Simulation summary

* Ba3Zr2NbO9 in P4/mmm: SevenNet-0 (machine-learned potential) (remark: without LO-TO splitting) ω_max(Γ) 606 cm⁻¹